Simulation summary

| crystal | space group | system | method | remark | result |
|---|---|---|---|---|---|
| Al2O3 layer on the 4H-SiC(0001) surface | - | O atom (bonded to 3 Al at 1.90 to 1.93 Å; 2.5 Å from the defect's centre; 2.1 Å into the amorphous Al2O3 from the interface at the C face (000-1) of 4H-SiC) at an O vacancy (charge 0; 2.1 Å into the amorphous Al2O3 from the interface at the C face (000-1) of 4H-SiC) in a stack | HSE06 ΔSCF | atoms' shifts narrowly missed their lab check; one small model of the interface | core-level O 1s binding-energy shift (relative to the same atom without the defect) -0.13 eV |
| amorphous In-Ga-Zn-O (In:Ga:Zn = 3:1:1) | - | O atom (of a hydroxyl; neighbours Ga at 1.99 Å (which has 6 O), In at 2.21 Å (5 O), In at 2.51 Å (6 O); H at 0.982 Å; 0.98 Å from the defect) at interstitial H (charge +1; as a hydroxyl; nearest metals Ga at 2.4 Å, In at 2.6 Å, In at 2.7 Å, Zn at 2.8 Å and In at 3.0 Å) | HSE06 ΔSCF on r2SCAN geometries | a learned potential made the glass; without the cell's charged background, about 0.2 eV higher per unit of positive charge | core-level O 1s binding-energy shift (relative to its element's mean in the defect-free film) 1.68 eV |
| am-In2O3 | - | O atom (of a hydroxyl; neighbours In at 2.17 Å (which has 4 O), In at 2.19 Å (6 O); H at 0.975 Å; 0.97 Å from the defect) at interstitial H (charge -1; as a hydroxyl; nearest metals In at 2.5 Å, In at 2.6 Å, In at 2.7 Å, In at 2.9 Å and In at 3.0 Å) | r2SCAN ΔSCF | a learned potential made the glass; it may ionize in a larger cell; metals trap two of the electrons, and in HSE06 such forms are almost never as stable as charge +1; without the cell's charged background, about 0.2 eV higher per unit of positive charge | core-level O 1s binding-energy shift (relative to its element's mean in the defect-free film) 1.40 eV |
| amorphous Al2O3 on amorphous In3GaZn2O8 | - | O atom (bonded to 3 Al at 1.75 to 1.86 Å; 2.6 Å from the defect's centre; 4.9 Å into the amorphous Al2O3 from the interface) at an O vacancy with added H (charge +3; 4.7 Å into the amorphous Al2O3 from the interface) in a stack | HSE06 ΔSCF | atoms' shifts narrowly missed their lab check; one small model of the interface; includes a wider rearrangement of the stack; atoms move off their sites; the passivant doesn't stay bonded at the defect | core-level O 1s binding-energy shift (relative to the same atom without the defect) 2.18 eV |
| Al2O3 on GaN(0001) | - | O atom (bonded to 3 Al at 1.73 to 1.90 Å; 4.3 Å from the defect's centre; 2.9 Å into the amorphous Al2O3 from the interface at the Ga face (0001) of GaN) at interstitial H (charge -1; 3.3 Å into the amorphous Al2O3 from the interface at the Ga face (0001) of GaN) in a stack | r2SCAN ΔSCF on HSE06 geometries | atoms' shifts narrowly missed their lab check; one small model of the interface; the glass has partly ordered; includes a wider rearrangement of the stack | core-level O 1s binding-energy shift (relative to the mean line inside the amorphous Al2O3 without the defect) -0.72 eV |
| amorphous SiO2 capped with amorphous HfO2 | - | O atom (bonded to 3 Hf at 2.01 to 2.10 Å; 3.1 Å from the defect's centre; 2.7 Å into the amorphous HfO2 from the interface) at an O vacancy with added 2 H (charge -2; 1.1 Å into the amorphous HfO2 from the interface) in a stack | HSE06 ΔSCF | atoms' shifts narrowly missed their lab check; one small model of the interface | core-level O 1s binding-energy shift (relative to the mean line inside the amorphous HfO2 without the defect) -0.64 eV |
| amorphous InGaZn4O7 capped with amorphous Al2O3 | - | O atom (bonded to 1 Al at 1.79 Å, 2 Zn at 1.93 to 1.97 Å and 1 Mg at 2.17 Å; bonded to the added Mg; 0.5 Å into the amorphous InGaZn4O7 from the interface) at Mg on Zn's site with added H (charge +1; 2.2 Å into the amorphous InGaZn4O7 from the interface) in a stack | PBEsol ΔSCF on HSE06 geometries | atoms' shifts narrowly missed their lab check; one small model of the interface | core-level O 1s binding-energy shift (relative to the mean line inside the amorphous InGaZn4O7 without the defect) 0.78 eV; initial-state part of the O 1s shift (relative to the mean line inside the amorphous InGaZn4O7 without the defect) 0.11 eV; final-state (screening) part of the O 1s shift (relative to the mean line inside the amorphous InGaZn4O7 without the defect) 0.67 eV |
| amorphous GaZnO_x (Ga/Zn = 2/1) | - | O atom (neighbours Ga at 1.83 Å (which has 4 O), Ga at 1.87 Å (4 O), Zn at 1.97 Å (4 O); 2.84 Å from the defect) at an O vacancy holding one H (charge +1; as H on metal; the missing O was bonded to 3 Ga; nearest metals Ga at 1.8 Å, Ga at 1.9 Å, Ga at 2.9 Å, Ga at 3.5 Å and Zn at 3.5 Å) | LAK ΔSCF on r2SCAN geometries | not checked against measurements; a learned potential made the glass; without the cell's charged background, about 0.2 eV higher per unit of positive charge | core-level O 1s binding-energy shift (relative to its element's mean in the defect-free film) 0.51 eV |
| rhombohedral lanthanum aluminum oxide | R-3c | vacancy–nitrogen defect pair (v_{O}–N_{O}), charge +3, atom: O with 1 N at 1.64 Å, 1 Al at 1.84 Å and 3 La at 2.43 to 3.23 Å, 1.6 Å from the defect | r2SCAN ΔSCF | such values missed their lab check | core-level O 1s binding-energy shift (relative to the perfect crystal) 2.25 eV; initial-state part of the O 1s shift (relative to the perfect crystal) 2.70 eV; final-state (screening) part of the O 1s shift (relative to the perfect crystal) -0.45 eV |
| amorphous InGaZnO4 capped with amorphous HfO2 | - | O atom (bonded to 1 H at 0.97 Å, 2 Zn at 1.96 to 2.05 Å and 1 Ga at 2.09 Å; bonded to the added H; 1.1 Å into the amorphous InGaZnO4 from the interface) at interstitial H (charge +1; 1.0 Å into the amorphous InGaZnO4 from the interface) in a stack | PBEsol ΔSCF on HSE06 geometries | atoms' shifts narrowly missed their lab check; one small model of the interface | core-level O 1s binding-energy shift (relative to the same atom without the defect) 2.33 eV; initial-state part of the O 1s shift (relative to the same atom without the defect) 1.75 eV; final-state (screening) part of the O 1s shift (relative to the same atom without the defect) 0.58 eV |
| 4H-silicon carbide | - | oxygen–magnesium defect pair (O_{i}–Mg_{Si}), 4H polytype, charge 0, on the C site with 4 Si at 1.88 to 1.90 Å and the Si site with 4 C at 1.88 to 1.89 Å, atom: O with 1 C at 1.32 Å, 1 Si at 1.67 Å and 1 Mg at 1.97 Å, part of the defect | HSE06 ΔSCF on r2SCAN geometries | such values missed their lab check; less sure, as charge may have moved towards the hole | core-level O 1s binding-energy shift (relative to O on C's site at charge +2) -0.93 eV |
| Ru(0001), with a full layer of H in fcc hollows | - | O atom (in C8H21HfO4; bonded to C and Hf; O-C 1.41 Å, O-Hf 1.94 Å; one of 2 alike) of reacted Hf(OEt)4 (turned into C8H21HfO4 (with H from the slab, on Ru)), coverage 0.63 per nm² | r2SCAN ΔSCF on r2SCAN+rVV10 geometries | not checked against measurements; other products may be lower | core-level O 1s binding-energy shift (relative to O bonded to C and Hf in gaseous Hf(OEt)4, a mean over 4 such atoms, after adding the adsorbate-free surface's work function) -0.95 eV; initial-state part of the O 1s shift (relative to O bonded to C and Hf in gaseous Hf(OEt)4, a mean over 4 such atoms, after adding the adsorbate-free surface's work function) 0.72 eV; final-state (screening) part of the O 1s shift (relative to O bonded to C and Hf in gaseous Hf(OEt)4, a mean over 4 such atoms, after adding the adsorbate-free surface's work function) -1.67 eV |
| magnesia (MgO) | - | copper-for-magnesium substitution, charge -1, atom: O with 5 Mg at 2.00 to 2.08 Å and 1 Cu at 2.23 Å, 2.2 Å from the defect | HSE06 ΔSCF on r2SCAN geometries | such values missed their lab check | core-level O 1s binding-energy shift (relative to the perfect crystal) -0.82 eV |
| ordered Hf0.5Zr0.5O2 | Pc | vacancy–strontium defect pair (v_{O}–Sr_{Hf}), polar orthorhombic phase, Hf and Zr in alternate (001) planes, charge 0, on the O site with 2 Hf at 2.04 to 2.13 Å and 1 Zr at 2.17 Å, atom: O with 2 Zr at 2.09 to 2.21 Å, 1 Hf at 2.12 Å and 1 Sr at 2.51 Å, 2.5 Å from the defect | HSE06 ΔSCF on r2SCAN geometries | such values missed their lab check | core-level O 1s binding-energy shift (relative to the same site in the perfect crystal) -0.62 eV; core-level O 1s binding-energy shift (relative to the mean over O's sites in the perfect crystal) -0.37 eV |
| amorphous Al2O3 on (-201) β-Ga2O3 | - | O atom (bonded to 2 Al at 1.76 to 1.78 Å with an angle of 127°; 4.8 Å from the defect's centre; 1.0 Å into the amorphous Al2O3 from the interface) at an O vacancy (charge 0; 1.0 Å into the amorphous Al2O3 from the interface) in a stack | r2SCAN ΔSCF on HSE06 geometries | atoms' shifts narrowly missed their lab check; one small model of the interface; the glass has partly ordered | core-level O 1s binding-energy shift (relative to the same atom without the defect) 0.04 eV |
| Mo(110), with half a layer of O in threefold hollows (2×1) | - | O atom (bonded to S, and to Mo of the surface) of intact adsorbed MeSO3H, coverage 0.89 per nm² | r2SCAN ΔSCF on r2SCAN+rVV10 geometries | not checked against measurements; at best metastable, as a reacted form is lower | core-level O 1s binding-energy shift (relative to O bonded to S in gaseous MeSO3H, 1.43 Å from its heavy neighbour, after adding the adsorbate-free surface's work function) -1.13 eV; initial-state part of the O 1s shift (relative to O bonded to S in gaseous MeSO3H, 1.43 Å from its heavy neighbour, after adding the adsorbate-free surface's work function) 1.46 eV; final-state (screening) part of the O 1s shift (relative to O bonded to S in gaseous MeSO3H, 1.43 Å from its heavy neighbour, after adding the adsorbate-free surface's work function) -2.59 eV |
| amorphous In-Ga-Zn-O (In:Ga:Zn = 4:1:1) | - | O atom (neighbours In at 2.10 Å (which has 6 O), In at 2.13 Å (6 O), In at 2.18 Å (5 O), In at 2.39 Å (4 O); 3.07 Å from the defect) at an O vacancy (charge 0; the missing O was bonded to 4 In; nearest metals In at 1.9 Å, In at 2.2 Å, In at 2.3 Å, In at 2.7 Å and In at 3.9 Å) | LAK ΔSCF on r2SCAN geometries | not checked against measurements; a learned potential made the glass | core-level O 1s binding-energy shift (relative to its element's mean in the defect-free film) -0.50 eV |
| amorphous In-Ga-Zn-O (In:Ga:Zn = 1:1:4) | - | O atom (neighbours Ga at 1.93 Å (which has 5 O), Zn at 2.02 Å (5 O), Ga at 2.05 Å (5 O), In at 2.20 Å (5 O); 2.44 Å from the defect) at interstitial H (charge -1; as H on metal; nearest metals Zn at 1.8 Å, Ga at 1.8 Å, Zn at 2.2 Å, Zn at 2.5 Å and Zn at 2.7 Å) | r2SCAN ΔSCF | not checked against measurements; a learned potential made the glass; usually not the lowest form at this charge; without the cell's charged background, about 0.2 eV higher per unit of positive charge | core-level O 1s binding-energy shift (relative to its element's mean in the defect-free film) -0.46 eV |
| zircon (ZrSiO4) | - | hydrogen–vacancy defect pair (H_{i}–v_{Zr}), charge -1, atom: O with 1 O at 1.49 Å, 1 Si at 1.71 Å and 1 Zr at 2.39 Å, 2.3 Å from the defect | PBEsol ΔSCF on r2SCAN geometries | such values missed their lab check; less sure, as charge may have moved towards the hole | core-level O 1s binding-energy shift (relative to the perfect crystal) 1.96 eV |
| amorphous In-Ga-Zn oxide (In:Ga:Zn = 2:1:1) | - | O atom (neighbours Ga at 1.83 Å (which has 4 O), In at 2.09 Å (5 O), In at 2.18 Å (6 O); 2.47 Å from the defect) at an O vacancy with one H 2.6 Å away (charge -1; as H on metal; the missing O was bonded to 3 In; the metals nearest to the vacant site are In at 1.7 Å, In at 1.8 Å, In at 2.3 Å, In at 3.1 Å and Ga at 3.4 Å) | HSE06 ΔSCF on r2SCAN geometries | not checked against measurements; a learned potential made the glass; it may ionize in a larger cell; metals trap two of the electrons, and in HSE06 such forms are almost never as stable as charge +1; without the cell's charged background, about 0.2 eV higher per unit of positive charge | core-level O 1s binding-energy shift (relative to its element's mean in the defect-free film) -0.48 eV |
| α-quartz germanium oxide | P3121 | hydrogen–aluminum defect pair (H_{i}–Al_{Ge}), charge 0, atom: O with 1 H at 0.99 Å, 1 Ge at 1.82 Å and 1 Al at 1.89 Å, 1.0 Å from the defect | HSE06 ΔSCF on r2SCAN geometries | such values missed their lab check | core-level O 1s binding-energy shift (relative to the perfect crystal) 2.09 eV |
| amorphous InGaO_x (In/Ga = 1/2) | - | O atom (neighbours Ga at 1.78 Å (which has 4 O), In at 2.14 Å (4 O), In at 2.16 Å (6 O); 2.72 Å from the defect) at an O vacancy holding one H (charge -1; as H on metal; the missing O was bonded to 3 Ga; nearest metals Ga at 1.6 Å, In at 2.2 Å, Ga at 2.3 Å, Ga at 2.9 Å and Ga at 3.4 Å) | r2SCAN ΔSCF | not checked against measurements; a learned potential made the glass; metals trap two of the electrons, and in HSE06 such forms are almost never as stable as charge +1; without the cell's charged background, about 0.2 eV higher per unit of positive charge | core-level O 1s binding-energy shift (relative to its element's mean in the defect-free film) -0.93 eV |
| amorphous InZnO_x (In/Zn = 2/1) | - | hydroxyl's O at an O vacancy holding two H (charge +2) | HSE06 ΔSCF on r2SCAN geometries | a learned potential made the glass; without the cell's charged background, about 0.2 eV higher per unit of positive charge; some sites include a lasting rearrangement of the glass | core-level O 1s binding-energy shift (relative to its element's mean in the defect-free film, mean over 8 sites) 1.52 eV; core-level O 1s binding-energy shift (relative to its element's mean in the defect-free film, lowest of 8 sites) 1.16 eV; core-level O 1s binding-energy shift (relative to its element's mean in the defect-free film, highest of 8 sites) 2.08 eV |
| orthorhombic Hf0.5Zr0.5O2(100)/amorphous Al2O3 stack | - | O atom (bonded to 2 Al at 1.85 to 1.94 Å, 1 Hf at 2.32 Å and 1 Zr at 2.34 Å; 2.4 Å from the defect's centre; 0.3 Å into the amorphous Al2O3 from the interface) at an O vacancy (charge -1; spin moment 1 μB; at the interface) in a stack | r2SCAN ΔSCF on HSE06 geometries | atoms' shifts narrowly missed their lab check; one small model of the interface; the alloy is an ordered stand-in; the mean of any spin-split line; includes this model's interface dipole | core-level O 1s binding-energy shift (relative to the mean line inside the orthorhombic Hf0.5Zr0.5O2 without the defect) 0.06 eV |